Crystal & Symmetry & Theory & Energy relative to the composition-weighted average of Ni$_3$Cu$_5$ and Ni$_3$Fe$_5$ in their Cmmm forms [meV/atom] & Poisson's ratio (Voigt–Reuss–Hill average) & Polycrystalline longitudinal sound velocity [km/s] & Polycrystalline transverse sound velocity [km/s] & θ$_D$ from elastic constants [K] \\
\hline
Ni$_3$Fe$_4$Cu & Cmmm, #65 & DFT (r2SCAN) & -26.77 & 0.304 & 6.004 & 3.188 & 472.8 \\